First-principles data

With r2SCAN+rVV10, averaged at 300 K, we obtain for CdZnInOF₅ (Pna2₁) a mean hole mass of 21.26 mₑ.
Calculations on the (111) surface of GdTiNbO6 (Pna21) with DFT (r2SCAN) yield a surface energy of 1.29 J/m².
Calculations on scandium niobate (ScNbO₄) (P2₁2₁2) with DD-RSH-CAM with spin-orbit coupling yield a theoretical excess of the least direct gap over the band gap by DD-RSH-CAM of 0.00 eV.
Calculations on NiVO₂ (P2₁/m) with DFT (r2SCAN) yield a density of 5.42 g/cm³, an energy above competing phases of 167 meV/atom, a cohesive energy of 5.57 eV/atom and a states at Fermi level of 0.22 per eV per atom.
Calculations on FeAlO₂(OH)₂ (011) (Pmn2₁) with r2SCAN+rVV10 (remark: may be polar) yield a surface energy of 1.23 J/m².
Calculations on a (101̄1) slab of barium nickelate (BaNiO₃) (R3̄m) (no spin) with DFT (r2SCAN) yield a surface energy of 0.80 J/m².
With DFT (r2SCAN), we obtain for Ba₂HgTe₃ (Pnma) (temperature: 300) a lattice thermal conductivity in its best direction at 300 K by the Boltzmann equation in r2SCAN of 0.74 W/(m K), a mean lattice thermal conductivity with one isotope of each element at 300 K by the Boltzmann equation in r2SCAN of 0.58 W/(m K), a share of the heat-carrying phonons' scattering that is by four-phonon collisions at 300 K by the Boltzmann equation in r2SCAN of 10.3 %, a free path beyond which half of the heat is carried at 300 K by the Boltzmann equation in r2SCAN of 14.8 nm, a lattice thermal conductivity along a at 300 K by the Boltzmann equation in r2SCAN of 0.54 W/(m K) and a lattice thermal conductivity along b at 300 K by the Boltzmann equation in r2SCAN of 0.74 W/(m K).
With r2SCAN+rVV10, we obtain for Sn₅Te₇ (C2/m) a net magnetic moment of 0.00 μB per atom.
With DFT (r2SCAN), we obtain for BeAlSiO₃N (001) (P2₁/m) a surface energy of 0.79 J/m².
Calculations on FeMoO₃ (R3̄) with r2SCAN+U with independent particles and r2SCAN+U's gap, where absorption reaches 1 per μm yield a photon energy at which absorption reaches 1 per μm of 1.68 eV.
Calculations on the (121) surface of Mg2Re4Si5 (Ibam) with DFT (r2SCAN) yield a surface energy of 1.72 J/m².
With DFT (r2SCAN), we obtain for ScHf4NbTc2O (P4/mmm) a formation energy of -0.90 eV per atom.
With r2SCAN+U, we obtain for CuBe2AlO4 (P-3m1) (temperature: 300, grain: 20) a lattice thermal conductivity in its best direction at 300 K by the Boltzmann equation in r2SCAN+U of 102.59 W/(m K), a mean lattice thermal conductivity with one isotope of each element at 300 K by the Boltzmann equation in r2SCAN+U of 88.59 W/(m K), a share of the heat-carrying phonons' scattering that is by four-phonon collisions at 300 K by the Boltzmann equation in r2SCAN+U of 6.4 %, a free path beyond which half of the heat is carried at 300 K by the Boltzmann equation in r2SCAN+U of 53.3 nm, a lattice thermal conductivity along a at 300 K by the Boltzmann equation in r2SCAN+U of 102.59 W/(m K) and a lattice thermal conductivity along b at 300 K by the Boltzmann equation in r2SCAN+U of 102.59 W/(m K).
With hybrid DFT (HSE06), we obtain for AgCdTiNbO6 (R3) a theoretical least direct gap of 3.72 eV, a theoretical band gap with spin-orbit coupling of 3.56 eV, a density of 6.45 g/cm³ and an energy above competing phases of 62 meV/atom.
Calculations on Ba₂SrCa₂Ge₂N₆ (C2/c) with r2SCANh yield a theoretical least direct gap of 2.84 eV, a density of 4.91 g/cm³ and an energy above competing phases of -11 meV/atom.
With hybrid DFT (HSE06), we obtain for ordered BeSe₀.₅S₀.₅ (P3m1) (temperature: 300) a lattice thermal conductivity in its best direction at 300 K by the Boltzmann equation in HSE06 of 84.78 W/(m K), a mean lattice thermal conductivity with one isotope of each element at 300 K by the Boltzmann equation in HSE06 of 96.02 W/(m K), a share of the heat-carrying phonons' scattering that is by four-phonon collisions at 300 K by the Boltzmann equation in HSE06 of 4.1 %, a free path beyond which half of the heat is carried at 300 K by the Boltzmann equation in HSE06 of 192.1 nm, a lattice thermal conductivity along a at 300 K by the Boltzmann equation in HSE06 of 84.78 W/(m K) and a lattice thermal conductivity along b at 300 K by the Boltzmann equation in HSE06 of 84.78 W/(m K).
Calculations on PaCoSn (F4̄3m) (temperature: 900, bands: hse06, carriers: holes, doping: 19) with AMSET without the carriers' screening of phonons (r2SCAN's bands fitted to HSE06's, with spin-orbit coupling) yield a mobility of holes at 900 K by AMSET of 29 cm²/(V s), a mobility of holes at 900 K by AMSET along the second-best axis of 29 cm²/(V s), a share of polar phonons in the pure crystal's scattering of holes at 900 K of 96 %, a rate at which polar phonons scatter holes in the pure crystal at 900 K of 80.3 per ps, a mobility with 10¹⁹ holes per cm³ at 900 K by AMSET of 28 cm²/(V s) and a conductivity with 10¹⁹ holes per cm³ at 900 K by AMSET of 79 S/cm.
With Boltzmann equation in PET-MAD, on a structure that the potential relaxed and DFT didn't, we obtain for Zn₂SnGeP₄ (I4̄) (temperature: 300) a share of the lattice thermal conductivity that is tunnelling between modes at 300 K by the Boltzmann equation in a learned potential of 0.27 %, a share of the heat-carrying phonons' scattering that is by four-phonon collisions at 300 K by the Boltzmann equation in a learned potential of 9.6 %, a free path beyond which half of the heat is carried at 300 K by the Boltzmann equation in a learned potential of 345.0 nm, a lattice thermal conductivity along a at 300 K by the Boltzmann equation in a learned potential of 31.40 W/(m K), a lattice thermal conductivity along b at 300 K by the Boltzmann equation in a learned potential of 31.40 W/(m K) and a lattice thermal conductivity along c at 300 K by the Boltzmann equation in a learned potential of 30.09 W/(m K).
Calculations on dolomite-type BaSn(BO₃)₂ (101̄4) with DFT (r2SCAN) yield an ionization potential of 6.01 eV.
Calculations on KAuH₃ (021) (Cmmm) with r2SCAN+rVV10 yield a surface energy of 0.26 J/m².
Calculations on AgHgCdInS₄ (Pc) with hybrid DFT (HSE06) yield a highest vibration at Γ, without the longitudinal shift, in HSE06 of 320 cm⁻¹, a strength of the strongest infrared line in HSE06 of 476 km/mol per formula unit, a strength per volume of all the infrared lines in HSE06 of 11.59 km/mol per Å³, a share of the strongest infrared line in the strength of all, in HSE06 of 20 % and a frequency of the strongest infrared line in HSE06 of 203 cm⁻¹.
Calculations on W₅Mo₄Re₃C₁₂ (P6̄) with r2SCAN, with independent particles yield a film's extinction coefficient k at 365 nm of 2.61 and a film's refractive index n at 365 nm of 3.98.
Calculations on Ba₄Y₃AgAl₄O₁₅ (P6₃mc) with DFT (r2SCAN) yield a density of 5.62 g/cm³, an energy above competing phases of 38 meV/atom and a cohesive energy of 6.18 eV/atom.
Calculations on Rb₄Hf₄Ge₃O₁₆ (P1) with HSE06, on the structure from r2SCANh, of the electrons alone, at long wavelengths yield a refractive index in HSE06 of 1.562 and a birefringence in HSE06 of 0.009.
Calculations on lanthanum nitride (LaN) (Imm2) with r2SCANh yield a net magnetic moment of 0.00 μB per atom.
With r2SCAN+U, we obtain for SrMn(CO₃)₂ (R3̄c) a bulk modulus of 87 GPa.
With HSEsol, we obtain for CsCuZnTiS₄ (P2) a formation energy of -1.14 eV per atom.
With HSEsol, we obtain for AgGeSbSe₃ (Cc) a net magnetic moment of 0.00 μB per atom.
With r2SCAN+rVV10, we obtain for Cs₄CdZnSn₂ (P4₂/m) a theoretical band gap of 0.91 eV.
Calculations on Cu2MnTi2O8 (C2) with derived from displacements and Berry phases for the dielectric response (r2SCAN+U) yield a lowest polar vibration of 121 cm⁻¹.
Calculations on Bi4Ta6Nb13O13 (P4mm) (gap: HSE06) with r2SCAN, with independent particles yield a thickness for an optical density of 3 at 193 nm of 50 nm, a film's refractive index n at 193 nm of 1.67 and a film's extinction coefficient k at 193 nm of 2.16.
Calculations on beryllium arsenide (Be₃As₂) (P4₂/nmc) (temperature: 900, bands: hse06, carriers: holes, doping: 19) with AMSET without the carriers' screening of phonons (r2SCAN's bands fitted to HSE06's, with spin-orbit coupling) yield a mobility of holes at 900 K by AMSET of 45 cm²/(V s), a mobility of holes at 900 K by AMSET along the second-best axis of 45 cm²/(V s), a share of polar phonons in the pure crystal's scattering of holes at 900 K of 94 %, a rate at which polar phonons scatter holes in the pure crystal at 900 K of 95.4 per ps, a mobility with 10¹⁹ holes per cm³ at 900 K by AMSET of 39 cm²/(V s) and a conductivity with 10¹⁹ holes per cm³ at 900 K by AMSET of 62 S/cm.